DFT results

r²SCAN+rVV10 gives a gain peak (mostly the free N-H stretch of hydrogen-bonded NH2 bonded to Mo) in the infrared difference spectrum (after less before, reacting groups only, field normal to the surface, 20 cm-1 line width) of the step O-MoOCl3* + NH3 → O-MoOCl2(NH2)* + HCl (earlier: MoOCl4 binds at O-H and loses Cl as HCl) on SiO2(101) (α-cristobalite, 4.9 single silanols/nm²) (cell covering 1.6 square nanometres) (remark: not checked against measurements; the product may have lower forms) an infrared intensity gained (per cell, as that of one line of the same height) of 24 km/mol.